Computed values

AgCuBr2 (space group P3m1) by DFT (LDA) → bulk modulus B 51 GPa
ScAlO3 (space group R-3) by SevenNet-0 (machine-learned potential) → isotropic shear modulus μ (Hill approximation) 92.24 GPa, VRH Young's modulus 238.7 GPa, elastic modulus C11 329.9 GPa, elastic modulus C12 148.7 GPa, elastic modulus C13 117.4 GPa, elastic modulus C33 315.8 GPa; vs experiment: ScAlO3 (perovskite, Pnma): shear modulus 140 GPa (isotropic aggregate value)
Na4CuCoF8 (space group I4/mcm) by DFT-r2SCAN → max. atomic spin moment ms 2.710 μ_B
SrTi2SnO6 (space group P4/mmm) by DFT-PBEsol → E_form -2.77 eV atom⁻¹